Simulation summary

Within r2SCAN, an H atom (neighbours Zn at 1.73 Å (which has 3 O), In at 2.06 Å (5 O), In at 2.29 Å (5 O); nearest O at 2.72 and 2.76 Å) at an O vacancy holding one H (charge -1; as H on metal; the missing O was bonded to 2 In and 2 Zn; nearest metals Zn at 1.8 Å, In at 2.1 Å, Zn at 2.1 Å, In at 2.4 Å and Ga at 3.3 Å) in amorphous InGaZnO4 (cooled at 270 K/ps) (remark: such values missed their lab check, which had only other elements; a learned potential made the glass; it may ionize in a larger cell; metals trap two of the electrons, and in HSE06 such forms are almost never as stable as charge +1) is found to have a NQCC C_Q for ²H of 0.038 MHz and a quadrupolar asymmetry parameter ηQ of 0.71.
An H atom (neighbours Ga at 1.56 Å (which has 4 O), Ga at 2.03 Å (5 O); nearest O at 2.32 and 2.45 Å) at interstitial H (charge -1; as H on metal; nearest metals Ga at 1.6 Å, Ga at 2.0 Å, Ga at 2.4 Å, In at 3.1 Å and Ga at 3.2 Å) in amorphous In-Ga oxide (In:Ga = 1:5) was studied in LAK on r²SCAN geometries (remark: such values missed their lab check, which had only other elements; a learned potential made the glass; usually not the lowest form at this charge), where its NQCC C_Q for ²H equals 0.071 MHz and its quadrupolar asymmetry parameter ηQ equals 0.51.
An H atom (of a hydroxyl; nearest O at 0.983 and 1.96 Å; its O has In at 2.11 Å (which has 6 O), In at 2.14 Å (6 O)) at interstitial H (charge -1; as a hydroxyl; nearest metals In at 2.6 Å, Ga at 2.7 Å, In at 2.7 Å, In at 3.1 Å and Zn at 3.2 Å) in amorphous In-Ga-Zn-O (In:Ga:Zn = 10:1:1) was studied in HSE06 on r²SCAN geometries (remark: such values missed their lab check, which had only other elements; a learned potential made the glass; metals trap two of the electrons, and in HSE06 such forms are almost never as stable as charge +1; includes a lasting rearrangement of the glass), where its NQCC C_Q for ²H equals 0.243 MHz and its quadrupolar asymmetry parameter ηQ equals 0.07.